First-principles data

Calculations on Lu5Si3 (space group P63/mcm, #193) with LAK yield a lattice constant a of 8.237 Å and a lattice constant c of 6.168 Å. In experiments on it, a = 8.21 Å.
With rev-vdW-DF2, we obtain for B2 YIr (space group Pm-3m) a lattice constant a of 3.409 Å. When YIr (Pm-3m) is measured, a = 3.4 Å.